Calculated properties

crystal  space group  case  functional  remark  result
amorphous phase of GeSe  -  one N2 molecule, at one cell's lowest site, centred 3.34 Å from the nearest atom of the undisturbed glass, closest contact N to Ge 3.35 Å  r2SCAN+rVV10  not checked against measurements; a learned potential made the glass  solution energy (from the free gas, negative if bound) -0.20 eV; zero-point correction to the solution energy 0.02 eV
amorphous phase of MgAl₂O₄  -  one He atom, at one cell's lowest site, centred 2.5 Å from the nearest atom of the undisturbed glass, closest contact He to Mg 2.51 Å  r2SCAN+rVV10  not checked against measurements; a learned potential made the glass  solution energy (from the free gas, negative if bound) 0.05 eV; zero-point correction to the solution energy 0.04 eV
Pd_i in amorphous Si₃N₄  -  charge 0, mean over cells' lowest sites  PBEsol on r2SCAN geometries  not checked against measurements; a learned potential made the glass; the guest binds to a flaw of the glass in some cells; the glass settled further in some cells  solution energy (against bulk Pd) 1.05 eV; solution energy (against a free Pd atom) -3.40 eV
Sn_i in amorphous LaAlO₃  -  charge +4, Fermi level at mid-gap, mean over cells' lowest sites  r2SCAN+rVV10 on r2SCAN geometries  not checked against measurements; a learned potential made the glass  solution energy (against bulk Sn) 1.44 eV; solution energy (against a free Sn atom) -1.95 eV
Mo₃Al  #223  La incorporated on the Al sublattice, rich limits set by the pure elements or spontaneous vacancies, ignoring other compounds  PBEsol on r2SCAN geometries  not checked against measurements  solution energy (Mo-rich, La from bulk La) 4.23 eV; solution energy (Al-rich, La from bulk La) 5.18 eV
tantalum heminitride  #162  Zr incorporated on the Ta sublattice, rich limits set by the pure elements or spontaneous vacancies, ignoring other compounds  RPBE on r2SCAN geometries  not checked against measurements  solution energy (Ta-rich, Zr from bulk Zr) -0.60 eV; solution energy (N-rich, Zr from bulk Zr) -1.77 eV
Ta  Im-3m  B trapped at a vacancy, B next to 9 Ta, including the vacancy's formation, B taken from α-rhombohedral B  PBEsol on rescaled r2SCAN geometries  not checked against measurements  solution energy (without zero-point energy) 1.92 eV
zirconium(III) nitride  #225  Rh incorporated on the N sublattice  PBEsol on r2SCAN geometries  not checked against measurements  solution energy (against bulk Rh and N2) 6.01 eV
amorphous phase of TiSi₂O₆  -  one H2O molecule, at one cell's lowest site, centred 2.09 Å from the nearest atom of the undisturbed glass, closest contact H to O 1.61 Å  PBE0-D3(BJ) on r2SCAN+rVV10 geometries  not checked against measurements; a learned potential made the glass; bonds of the glass change  solution energy (from the free gas, negative if bound) -1.48 eV
NbSi2  P6222  Sb on Nb's site  DFT (r2SCAN)  not checked against measurements  solution energy (against bulk Sb and bulk Nb) 6.25 eV
Ni₂Al₃  #164  Zn incorporated on the Ni sublattice, rich limits set by the pure elements or spontaneous vacancies, ignoring other compounds  DFT (r2SCAN)  not checked against measurements  solution energy (Ni-rich, Zn from bulk Zn) 1.35 eV; solution energy (Al-rich, Zn from bulk Zn) -0.25 eV
Ta2C  P-3m1  Zn on C's site, rich limits set by the pure elements or spontaneous vacancies, ignoring other compounds  optB86b-vdW on r2SCAN geometries  not checked against measurements  solution energy (Ta-rich, Zn from bulk Zn) 4.02 eV; solution energy (C-rich, Zn from bulk Zn) 6.01 eV
an extra Ag atom in amorphous HfO2  -  charge 0, mean over cells' lowest sites  HSE06 on r2SCAN geometries  not checked against measurements; a learned potential made the glass; an electronic state is unsure; the glass settled further in some cells  solution energy (against a free Ag atom) 0.26 eV
hafnium metal  #194  C interstitial, most stable site, C next to 6 Hf, C taken from CH4 with release of H2  RPBE on rescaled r2SCAN geometries  the same calculation in r2SCAN missed its lab check on heats of solution  solution energy (without zero-point energy) -0.44 eV; solution energy (with zero-point energy from r2SCAN) -0.98 eV
amorphous phase of WO₃  -  one N2 molecule, at one cell's lowest site, centred 2.48 Å from the nearest atom of the undisturbed glass, closest contact N to W 2.66 Å  r2SCAN+rVV10  not checked against measurements; a learned potential made the glass; bonds of the glass change; its cells are open ones, with large voids; counted from a lower form of the glass  solution energy (from the free gas, negative if bound) -0.33 eV; zero-point correction to the solution energy 0.05 eV
La_i in amorphous Ta₃N₅  -  charge +3, Fermi level at mid-gap, mean over cells' lowest sites  PBEsol on r2SCAN geometries  not checked against measurements; a learned potential made the glass  solution energy (against bulk La) -6.15 eV; solution energy (against a free La atom) -10.89 eV
rhodium aluminide  #221  Au incorporated on the Rh sublattice  RPBE on r2SCAN geometries  not checked against measurements  solution energy (against bulk Au and bulk Rh) 2.30 eV
OsAl  #221  one I atom captured by the Os monovacancy, I next to 8 Al and 6 Os, including the vacancy's formation, I taken from HI with release of H2, removed Os referred to the pure element  r2SCAN+rVV10 on rescaled r2SCAN geometries  not checked against measurements  solution energy (without zero-point energy) 4.30 eV; solution energy (with zero-point energy from r2SCAN) 4.31 eV
amorphous phase of GeS₂  -  one HF molecule, at one cell's lowest site, centred 2.52 Å from the nearest atom of the undisturbed glass, closest contact H to S 1.92 Å  r2SCAN on r2SCAN+rVV10 geometries  not checked against measurements; a learned potential made the glass  solution energy (from the free gas, negative if bound) -0.55 eV
titanium carbosilicide  #194  Ir incorporated on the Si sublattice  PBEsol on r2SCAN geometries  not checked against measurements  solution energy (against bulk Ir and bulk Si) 0.88 eV
molybdenum monocarbide  #187  Au incorporated on the C sublattice  PBEsol on r2SCAN geometries  not checked against measurements  solution energy (against bulk Au and diamond) 8.52 eV
K_i in amorphous Ti₃₈B₂₅N₃₇  -  relaxed from the largest voids, mean over sites  RPBE on r2SCAN geometries  not checked against measurements; a learned potential made the glass  solution energy (against bulk K) 2.35 eV
molybdenum hemicarbide  #60  Au incorporated on the Mo sublattice  RPBE on r2SCAN geometries  not checked against measurements  solution energy (against bulk Au and bulk Mo) 2.89 eV
Ga_i in amorphous Ti₄₂Si₈N₅₀  -  relaxed from the largest voids, mean over sites  DFT (r2SCAN)  not checked against measurements; a learned potential made the glass; the glass settled further at some sites  solution energy (against bulk Ga) 0.48 eV
hafnium diboride  #191  Rh incorporated on the Hf sublattice, rich limits set by the pure elements or spontaneous vacancies, ignoring other compounds  optB86b-vdW on r2SCAN geometries  not checked against measurements; may not be converged with the cell's size  solution energy (Hf-rich, Rh from bulk Rh) 4.74 eV; solution energy (B-rich, Rh from bulk Rh) 1.62 eV
TaC  Fm-3m  interstitial Rh  RPBE on r2SCAN geometries  not checked against measurements  solution energy (against bulk Rh) 7.99 eV
Zn_i in amorphous MgSiO₃  -  charge +1, Fermi level at mid-gap, mean over cells' lowest sites  DFT (r2SCAN)  not checked against measurements; a learned potential made the glass  solution energy (against bulk Zn) 0.74 eV; solution energy (against a free Zn atom) -0.74 eV
TiSi  Pnma  Mn on Si's site, rich limits set by the pure elements or spontaneous vacancies, ignoring other compounds  DFT (r2SCAN)  not checked against measurements  solution energy (Ti-rich, Mn from bulk Mn) 0.42 eV; solution energy (Si-rich, Mn from bulk Mn) 2.03 eV
NbC  Fm-3m  In on C's site  PBEsol on r2SCAN geometries  not checked against measurements; the ideal crystal is unstable in this method  solution energy (against bulk In and diamond) 6.73 eV
Ru2Al3  I4/mmm  Mo on Ru's site  PBEsol on r2SCAN geometries  not checked against measurements  solution energy (against bulk Mo and bulk Ru) 1.90 eV
a-SiO₂ (normal density, bond-switching model)  -  one Cl2 molecule, at one cell's lowest site, centred 2.79 Å from the nearest atom of the undisturbed glass, closest contact Cl to O 3.02 Å  r2SCAN+rVV10  not checked against measurements; the glass is a bond-switching model  solution energy (from the free gas, negative if bound) -0.26 eV; zero-point correction to the solution energy 0.03 eV
molybdenum mononitride  #62  vanadium incorporated on the Mo sublattice, rich limits set by the pure elements or spontaneous vacancies, ignoring other compounds  RPBE on r2SCAN geometries  not checked against measurements; the perfect host can distort, which makes this less sure  solution energy (Mo-rich, V from bulk V) -1.25 eV; solution energy (N-rich, V from bulk V) -1.69 eV